monoclinic hafnium dioxide (P2_1/c, no. 14), sulfur-strontium pair (S_{O}–Sr_{Hf}), charge state 0, at the O site coordinated by 3 Hf at 2.04–2.14 Å
functional: r²SCAN
Bader charge of one Hf atom 2.9 Å from the defect center: 2.52 e
Bader charge of one Hf atom 3.1 Å from the defect center: 2.62 e
q_Bader(O) averaged over 3 atoms 3.2 Å from the defect center: -1.33 e
Bader charge of one O atom 3.4 Å from the defect center: -1.34 e
Bader charge of one O atom 3.5 Å from the defect center: -1.34 e
Bader charge of one O atom 3.6 Å from the defect center: -1.34 e